{"formula": "clean, distorted cubic TaN(100) surface", "case": "surface N atom (bonded to 4 Ta, and to Si of the adsorbate; 0.4 Å above the adsorbate-free surface's top heavy atom) beside reacted SiMe3(OMe) (split into C3H9Si (on N) and CH3O (on Ta)), at a coverage of 0.65/nm²", "xc": "r²SCAN+rVV10", "remark": "the thin slab distorts; the surface is metastable, as it has a lower form; other products may be lower", "N-Ta bond length (min) [angstrom]": 2.20, "max. N-Ta bond distance [angstrom]": 2.37, "N–Si bond length to the adsorbate [angstrom]": 1.77}